Task: estimate the PET-OMat-S (machine-learned potential) result for Sn<sub>4</sub>S<sub>2</sub>SeTe (C2/m) (+1% biaxial (100) strain at constant perpendicular cell length).
Answer: energy relative to the unstrained cell 1.859 meV/atom and mean in-plane stress, positive in tension 1.044 GPa

Task: estimate the MACE-MPA-0 (machine-learned potential) result for HfZr<sub>2</sub>NbO<sub>8</sub> (Pmm2) (+2% biaxial (001) strain at constant perpendicular cell length).
Answer: energy relative to the unstrained cell 15.82 meV/atom and mean in-plane stress, positive in tension 10.60 GPa

Task: estimate the PET-OMAD-S (machine-learned potential) result for Al3GaO6 (Cm) (+4.5% biaxial strain in the (010) plane, other dimensions held).
Answer: energy relative to the unstrained cell 50.48 meV/atom and mean in-plane stress, positive in tension 16.65 GPa

Q: What does LDA give for NaBiS<sub>2</sub> (R-3m) ((0001) plane strained biaxially by +0.75%)?
A: The energy relative to the unstrained cell is 0.802 meV/atom and the mean in-plane stress, positive in tension is 0.735 GPa.